First-principles data

With r2SCAN, we obtain for a complex of a carbon antisite on the silicon site and a hydrogen interstitial (C<sub>Si</sub>–H<sub>i</sub>) in 4H-silicon carbide (4H phase, q = +1, Si lattice site with 4 Si–C distances of 1.88–1.89 Å) (remark: such values missed their lab check) an initial-state C 1s binding-energy shift from the perfect crystal (one atom 0.8 Å from the defect's centre) of 4.44 eV, an initial-state C 1s binding-energy shift from the perfect crystal (mean over 3 atoms 1.8 Å from the defect's centre) of 1.68 eV, an initial-state C 1s binding-energy shift from the perfect crystal (one atom 1.9 Å from the defect's centre) of 0.06 eV and an initial-state C 1s binding-energy shift from the perfect crystal (one atom 3.1 Å from the defect's centre) of 0.40 eV.
Calculations on a Ga atom (neighbours O at 1.90, 1.92, 1.93, 1.95 and 2.00 Å; nearest metal Ga at 2.89 Å; 2.28 Å from the defect) at an O vacancy (charge +2; the missing O was bonded to 1 Ga and 2 Zn; nearest metals Ga at 2.3 Å, Zn at 2.9 Å, Ga at 2.9 Å, Zn at 2.9 Å and Ga at 3.3 Å) in amorphous Ga-Zn oxide (Ga:Zn = 5:1) with LAK ΔSCF on r2SCAN geometries (remark: not checked against measurements; a learned potential made the glass; without the cell's charged background, about 0.2 eV higher per unit of positive charge) yield a core-level Ga 2p binding-energy shift (relative to its element's mean in the defect-free film) of 0.37 eV.
Calculations on Pd<sub>2</sub>MgCa<sub>2</sub> (Immm) (r2SCAN-optimized geometry with lattice parameters a < b < c) with PBEsol + Boltzmann transport with a constant mean free path (remark: not checked against measurements) yield a transverse orbital magnetoresistance Δρ/ρ (averaged over three axes, with field times mean free path at 100 T nm) of 1.4 %, a transverse orbital magnetoresistance Δρ/ρ (averaged over three axes, with field times mean free path at 1000 T nm) of 33 %, a longitudinal orbital magnetoresistance Δρ/ρ (averaged over three axes, with field times mean free path at 100 T nm) of 0.76 % and a longitudinal orbital magnetoresistance Δρ/ρ (averaged over three axes, with field times mean free path at 1000 T nm) of 16 %.
Calculations on gaseous RuHCl2 with PBE0-D3(BJ) yield a dipole moment of 0.40 D, a HOMO energy of -8.11 eV, a calculated HOMO-LUMO gap of 4.14 eV, a zero-point energy of 22.1 kJ/mol, a standard entropy at 298 K of 319 J/(mol K) and a harmonic wavenumber of the strongest infrared band of 426 cm-1.
Calculations on Ti (P63/mmc) (in shear on (0001) along [1-100], other stresses relaxed) with r2SCAN (remark: in r2SCAN the structure is unstable, or nearly so, even before it's strained) yield a distance between the Ti-Ti neighbours that the load stretches most (at 17.5% shear strain) of 3.138 Å, a distance between the Ti-Ti neighbours that the load stretches most (at 19.2% shear strain) of 3.186 Å, a distance between the Ti-Ti neighbours that the load stretches most (at 20.1% shear strain) of 3.223 Å and a distance between the Ti-Ti neighbours that the load stretches most (at 21% shear strain) of 3.657 Å.
Calculations on adsorbed H<sub>2</sub> on Rh(111) with preadsorbed O at 11.9 atoms/nm² (surface cell area 1.01 nm²) with RPBE//rev-vdW-DF2 (remark: the same calculation in rev-vdW-DF2 missed its lab check on clean surfaces) yield an adsorption energy (negative if bound) of 0.11 eV.
With LAK on r2SCAN geometries, we obtain for a Zn atom (bonded to 4 O; 3.89 Å from the defect) at an O vacancy (charge +2; the missing O was bonded to 4 Zn; nearest metals Zn at 2.0 Å, Zn at 2.4 Å, Zn at 2.4 Å, Zn at 2.5 Å and Zn at 3.2 Å) in amorphous ternary oxide containing indium and zinc in a mole ratio of 1 to 5 (remark: such values missed their lab check; a learned potential made the glass; includes a lasting rearrangement of the glass) a quadrupole coupling C_Q of ⁶⁷Zn of -20.9 MHz.
Calculations on the gas-phase dissociation SiCl2(SH)⁺ → SiCl(SH)⁺ + Cl with ωB97M-V//ωB97X-D3(BJ) (remark: not checked against measurements) yield a dissociation energy at 0 K of 4.52 eV.